How well do first-principles methods describe Mg(NO3)2·6H2O (P21/c)?

Density
- experiment: 1.63 g/cm³
- experiment: 1636 kg/m³, or 1.636 g/cm³ (298 K)
- experiment: 1.6363 g/cm³
- calculated, r2SCAN+rVV10: 1.77 g/cm³

Formation energy
- experiment: -2611 kJ/mol for Mg(NO3)2(H2O)6, or -1.002 eV/atom (formation enthalpy, 298 K)
- experiment: -2613.3 kJ/mol for Mg(NO3)2(H2O)6, or -1.0031 eV/atom (formation enthalpy, 298 K)
- experiment: -622.5 kcal/mol for Mg(NO3)2(H2O)6, or -0.9998 eV/atom (formation enthalpy, 298 K)
- experiment: -2605 kJ/mol for Mg(NO3)2(H2O)6, or -1 eV/atom (formation enthalpy, monoclinic)
- calculated, r2SCAN+rVV10: -1.064 eV/atom